DFT results

Task: estimate the r2SCAN result for Pt$_{3}$O$_{4}$ [Cmmm].
Answer: mass density 11.74 g cm⁻³, cohesive energy of the solid 4.59 eV atom⁻¹ and N(E$_{F}$) 0.438 per eV per atom
When Pt3O4 (cubic) is measured, the density is 12.3 g/cm³.

Q: What does r2SCAN give for Pd$_{3}$Ge$_{2}$O$_{5}$ [C2/m]?
A: The E$_{form}$ is -1.2 eV atom⁻¹.

Q: What does r2SCAN+rVV10 give for Si$_{2}$O$_{3}$NH [P2$_{1}$]?
A: The magnetic moment is 0.0 Bohr magnetons per atom.

Task: estimate the r2SCAN+rVV10 result for MgAuInSe$_{2}$ [P$\bar{3}$m1].
Answer: mass density 6.94 g cm⁻³, signed distance to the hull of all other phases (positive above) 53 meV atom⁻¹, cohesive energy of the solid 3.54 eV atom⁻¹ and N(E$_{F}$) 0.10 per eV per atom

Q: What does r2SCAN give for NiB [Cmcm]?
A: The shear modulus μ is 121 GPa and the elastic modulus is 318 GPa.

Q: What does r2SCAN+rVV10 give for HfSnN$_{2}$ [R3m]?
A: The E$_{form}$ is -0.8 eV atom⁻¹.

Q: What does r2SCAN give for the (10$\bar{1}$2) facet of Ca$_{4}$Mg$_{3}$H$_{14}$ [P$\bar{6}$2m]?
A: The surface formation energy is 0.7 J m⁻².

Q: What does PBEsol give for the (141) facet of Mn$_{2}$Fe$_{2}$AlB$_{4}$ [Immm]?
A: The surface formation energy is 2.6 J m⁻².

Q: What does r2SCAN+U give for GaVO$_{3}$ [C2/m]?
A: The E$_{form}$ is -2.3 eV atom⁻¹.

Task: estimate the GW (G₀W₀@HSE06) result for TlAgF$_{4}$ [I4$_{1}$/a].
Answer: calculated energy gap 2.2 eV

Task: estimate the r2SCAN+rVV10 result for MgPdInSb$_{3}$ [Imm2].
Answer: calculated energy gap 0.0 eV

Task: estimate the r2SCAN result for CuGe$_{2}$N$_{3}$ [Cmc2$_{1}$].
Answer: calculated energy gap 0.2 eV